DFT results

OFR2 run on Ag6InSb (Pmm2), neutral silver vacancy (site 2 of 4), 32-atom supercell, referenced to the pure elements (remark: doubtful: it includes the strain energy of another functional's geometry) finished: energy of formation = 0.43 eV
PET-MAD-S 1.6 (machine-learned potential) run on AgCuTl2Cl6 (I4/mmm), neutral thallium on the chlorine site (site 1 of 2), 30-atom supercell, referenced to the pure elements (remark: doubtful: the cell's symmetry or starting geometry may have kept it from a lower structure) finished: energy of formation = -0.01 eV
vdW-DF2 run on La2Ag4ZnAl3 (C222), neutral La interstitial, 30-atom cell, from the pure elements (remark: doubtful: it includes the strain energy of another functional's geometry) finished: energy of formation = 4.92 eV
DFT-PBEsol run on Mg3ScZn8 (P3m1), neutral scandium on the zinc site (site 4 of 4), 36-atom supercell, referenced to the pure elements finished: energy of formation = 0.54 eV